According to r²SCAN+D3(BJ), ordered Ta0.25Nb0.75B [Pm-3m] has a DOS within ~0.2 eV of E_F of 0.205 states/eV per atom.
At the DFT (PBEsol) level, FeCoB2 [Amm2] (+2% biaxial strain in the (100) plane) (remark: doubtful: a reported test of magnetic order or of stability may not show what is said of it) shows a net magnetization of 0.22 μB/atom.
At the r2SCAN meta-GGA level, ZrNi8 [I4/mmm] (spins alternating (001) planes) shows a DOS within ~0.4 eV of E_F of 1.317 states/eV per atom, a maximum site-projected spin moment of 0.212 μB and an energy with respect to the ferromagnetically initialized state of 25.39 meV per Ni atom.
At the SCAN level, GeS2 [I-42d] (under uniaxial strain of +1.5% in the [001] direction) shows a theoretical VBM–CBM gap of 2.99 eV. Experimentally, unstrained GeS2 (phase not stated) has a band gap of 3.4 eV.
According to mBEEF, CsHAs2MoO9 [P2_1/c] (remark: doubtful: it includes the strain energy of another functional's geometry) has a ΔH_f of -1.73 eV per atom.
According to HSE06 hybrid DFT, SrHOBr [P6_3mc] has a theoretical VBM–CBM gap of 5.78 eV.
At the HSE06 hybrid DFT level, ordered GaInTe2.5Se0.5 [P1] shows a CBM effective mass of 0.15 mₑ.
At the DFT (PBEsol) level, CrPt5 [P4/mmm] shows a net magnetization of 0.08 μB/atom.
According to r2SCAN meta-GGA, Y3Pd2In3 [P-62m] (biaxial ε_∥ = -0.8%, (0001) plane) has a cell volume per atom of 23.2 Å3/atom.
At the DFT-LDA level, MgPbSSe [R3m] shows a theoretical minimum vertical band gap of 0.971 eV.
At the r2SCAN meta-GGA level, WPt5 [P4/mmm] (pressure: 16 GPa) shows a volume change of -4.929 %.
At the DFT-LDA level, Te2Se [P63mc] (started as Cmc21) shows a cell volume per atom of 27.9 Å3/atom.